Simulation summary

Within GGA-PBE, RuPtS4 (Cmmm) (at 9 GPa) is found to have a N(E) within ~0.2 eV of EF of 0.862 states/eV per atom.